First-principles data

formula; space group; case; method; remark; result
bare Rh(111); -; "surface Rh atom (bonded to 9 Rh, and to Si of the adsorbate; 0.1 Å above the adsorbate-free surface's top heavy atom) beside the adsorbed product of the step SiMe3(NMe2) → SiMe3* + NMe2*, coverage 1.01 per nm²"; r2SCAN on r2SCAN+rVV10 geometries; the product may have lower forms; "ground-state QTAIM charge of Rh -0.49 e; net Bader charge of the core-ionized rhodium atom, core-hole charge included -0.53 e"
Nb2N; P-31m; Rh migration by the vacancy mechanism, on Nb's site, paired with a vacancy of Nb; DFT (r2SCAN); -; "net Bader charge of the Rh atom in the transition state -0.46 e; magnetic moment of Rh at the transition state 0 μ_B; relaxation volume at the saddle point -3.9 Å^3; minimum Rh-N distance at the transition state 2.04 Å"